First-principles data

transition-state theory on HSE06-D3(BJ)//r2SCAN+rVV10 predicts that the reaction O-Zr(C5H5)(OH)2* + H2O → O-Zr(OH)3* + CpH (co-reactant's ligand exchange; following O-H* + ZrCp(NMe2)3 → O-Zr(C5H5)(NMe2)2* + HNMe2 and then O-Zr(C5H5)(NMe2)2* + H2O → O-Zr(C5H5)(NMe2)(OH)* + HNMe2 and then O-Zr(C5H5)(NMe2)(OH)* + H2O → O-Zr(C5H5)(OH)2* + HNMe2; the grafted Zr is bonded to one O of the surface) on α-cristobalite SiO2(101) with 4.9 single silanols per nm² (1.63 nm² cell) (remark: r2SCAN+rVV10 missed its lab check on barriers; a higher saddle may lie on the way; a lower path may exist) has a log10 of the rate constant of crossing the barrier in s⁻¹ (from the adsorbed state, 300 °C) of 3.9 and a log10 of the rate constant of crossing the barrier in s⁻¹ (from the adsorbed state, 400 °C) of 5.3.